1. CdFr<sub>4</sub>SrTe<sub>4</sub> (space group I222, orthorhombic): r2SCAN+rVV10 formation energy -1.23 eV per atom
2. Zn5Mn3O8 (space group Pm): r2SCAN+U formation energy -1.79 eV per atom
3. CSn (space group P2<sub>1</sub>/m, monoclinic): r2SCAN+rVV10 formation energy 0.07 eV per atom
4. AgInTe<sub>4</sub>Zr (space group P4<sub>1</sub>22, tetragonal): r2SCAN+rVV10 formation energy -0.56 eV per atom
5. MnRu<sub>3</sub>Si<sub>4</sub> (space group Im-3m, cubic): r²SCAN formation energy -0.50 eV per atom
6. Cr<sub>2</sub>P<sub>3</sub>V (space group P6<sub>3</sub>/mcm, hexagonal): r²SCAN formation energy -0.65 eV per atom
7. Mn<sub>7</sub>Se<sub>8</sub> (space group C2/m, monoclinic): r²SCAN formation energy -0.85 eV per atom
8. Cr<sub>5</sub>FeH<sub>10</sub>Mn<sub>4</sub> (space group P4/m, tetragonal): r²SCAN formation energy 0.01 eV per atom
9. AlBiSc<sub>2</sub>Te<sub>5</sub> (space group P3m1, trigonal): r2SCAN+rVV10 formation energy -0.91 eV per atom
10. GeIn<sub>2</sub>N<sub>4</sub>Zn (space group Pna2<sub>1</sub>, orthorhombic): r²SCAN formation energy -0.18 eV per atom
11. MoO<sub>5</sub>Sb (space group P1, triclinic): r2SCAN+rVV10 formation energy -1.83 eV per atom
12. MnO (space group R-3m, rhombohedral): r2SCAN+U formation energy -1.93 eV per atom [experimental value: MnO (manganosite, Fm-3m): formation enthalpy -92 kcal/mol (298 K)]